Zr2CN [C2/m] (-1.6% uniaxial strain along [010]) was studied in MACE-MPA-0 (machine-learned potential), where its average volume per atom equals 12.6 Å³/atom.
Within revTPSS, PbSrTi2O6 (lead strontium titanium oxide) [P4/mmm] (at 10 GPa) is found to have a hole effective mass mh* harmonically averaged over directions of 0.469 m_e.
Ba2MnSnO6 (barium manganese tin oxide) [P-3m1] was studied in DFT-PBE, where its lowest Γ-point phonon frequency excluding acoustic modes (imaginary reported as negative) equals 49.60 cm⁻¹.
NbSiC2 [P6_3mc] (at 5 GPa) was studied in DFT-PBEsol, where its ΔV/V0 equals -2.357 %.
K2CuAs (potassium copper arsenide) [Cmcm] (-0.75% biaxial strain in the (001) plane) was studied in DFT-PBE (remark: without LO-TO splitting), where its maximum zone-center phonon frequency (no LO-TO splitting) equals 266 cm⁻¹.
Sn2SbAuTe5 [P3m1] was studied in SevenNet-l3i5 (machine-learned potential), where its ΔHf equals -0.16 eV/atom.
TiSiCSn [P3m1] was studied in DFT-PBE, where its magnetization M equals 0.06 Bohr magnetons per atom.
D022 NbAl3 was studied in DFT-r2SCAN, where its average volume per atom equals 15.7 Å³/atom.
Within revPBE, Mg3SSeTe [P3m1] (remark: doubtful: it includes the strain energy of another functional's geometry) is found to have a ΔHf of -1.12 eV/atom.
YSc2BN4 [I4/mmm] was studied in DFT-PBEsol, where its average volume per atom equals 11.3 Å³/atom.
CdZnSeTe [Pm] (+2% biaxial strain in the (001) plane) was studied in PET-MAD-S 1.6+D3(BJ) (machine-learned potential), where its strain energy Es equals 5.136 meV atom⁻¹ and its average of the two in-plane principal stresses (tension taken as positive) equals 1.450 GPa.
Fe3Co4Ni2Si3 (iron cobalt nickel silicide) [P-3m1] was studied in DFT-PBE, where its average volume per atom equals 11.2 Å³/atom.
ZrO2 (zirconium oxide) [P4_2/nmc] (-3% biaxial strain in the (100) plane) was studied in DFT (LDA), where its average electron effective mass equals 0.74 m_e.
Pb5S2Te3 [I4/mmm] was studied in PET-MAD-S 1.6 (machine-learned potential), where its ΔHf equals -0.55 eV/atom.
LaLuAl2O6 (lanthanum lutetium aluminum oxide) [R32] was studied in optB88-vdW, where its calculated energy gap equals 4.73 eV.
PdPtCo2O4 (palladium platinum cobalt oxide) [C2/m] was studied in vdW-DF-cx, where its density of electronic states g(E) within roughly 0.2 eV on either side of the Fermi level equals 0.182 states/eV per atom.
Within DFT-PBE, GeTe [P6_3/mmc] is found to have a density of electronic states g(E) within roughly 0.2 eV on either side of the Fermi level of 0.141 states/eV per atom and an energy difference ΔE vs. the rock salt (B1) structure of 53.18 meV atom⁻¹.
In3AsSb2 [I-4m2] (-0.75% biaxial strain in the (100) plane) was studied in DFT-PBEsol, where its cell parameter along the c axis equals 18.93 angstrom, its density ρ equals 5.705 g/cm3, its mean nearest-neighbour distance equals 2.733 angstrom, its minimum first-shell distance around As equals 2.671 angstrom, its longest center-to-vertex distance in the As coordination polyhedron equals 2.680 angstrom and its relative change in the (100) interplanar spacing equals 0.585 %.
Within PET-OMat-S (machine-learned potential), ZrTi3O8 [C222] (+3% biaxial strain in the (010) plane, other dimensions held) is found to have a strain energy Es of 28.98 meV atom⁻¹ and an average of the two in-plane principal stresses (tension taken as positive) of 11.43 GPa.
Tl2TeCl6 [Fm-3m] (+1% uniaxial strain along [001]) was studied in GLLB-SC, where its hole effective mass mh* harmonically averaged over directions equals 2.886 m_e.
Within DFT-PBE, VCr2O6 [P42/mnm] is found to have a magnetization M of 0.56 Bohr magnetons per atom.
RbNiV2O7 (rubidium nickel vanadium oxide) [P2/c] was studied in PBE+U, where its magnetization M equals 0.09 Bohr magnetons per atom.
Within MS2, the Tc-Al compound Tc2Al [I4/mmm] is found to have an average volume per atom of 13.8 Å³/atom.
Within PET-OMat-S (machine-learned potential), spinel MnIn2O4 (-0.75% biaxial strain in the (001) plane) is found to have a strain energy Es of 0.652 meV atom⁻¹ and an average of the two in-plane principal stresses (tension taken as positive) of -1.038 GPa.
scacchite (MnCl2) was studied in DFT (LDA) (remark: not the ground state), where its average volume per atom equals 20.6 Å³/atom.
Within HSE03, HfZr2TiO8 (hafnium zirconium titanium oxide) [Pm] (+3.6% uniaxial strain along [100]) is found to have a calculated energy gap of 4.57 eV.
AgNO3 [R-3c] (on the lattice of NaNO3) was studied in HSE06@PBE, where its calculated energy gap equals 3.11 eV.
Cr3SnO (chromium tin oxide) [P-4m2] was studied in DFT-PBE, where its density ρ equals 7.149 g/cm3, its mean nearest-neighbour distance equals 2.188 angstrom, its lattice constant a equals 4.063 angstrom, its cell parameter along the c axis equals 8.179 angstrom and its average distance from the Cr site to its 2 nearest neighbors equals 2.039 angstrom.
In the lab, HfTiO4 (Pbcn) at ambient pressure shows a density of 7.21 g/cm³. HfTiO4 (hafnium titanium oxide) [I-4m2] (at 3 GPa) was studied in DFT-PBEsol, where its lattice constant a equals 3.866 angstrom, its cell parameter along the c axis equals 9.933 angstrom, its density ρ equals 6.496 g/cm3, its mean nearest-neighbour distance equals 1.968 angstrom, its minimum first-shell distance around Ti equals 1.958 angstrom and its longest center-to-vertex distance in the Ti coordination polyhedron equals 1.966 angstrom.
SnGeBi4Se8 [C2/m] was studied in DFT (LDA), where its average volume per atom equals 26.2 Å³/atom.
SiSn [P3m1] was studied in WC, where its ΔHf equals 0.12 eV/atom.
Within PET-OMAD-S (machine-learned potential), HfMoCO [P3m1] is found to have a lowest Γ-point phonon frequency excluding acoustic modes (imaginary reported as negative) of 133.3 cm⁻¹.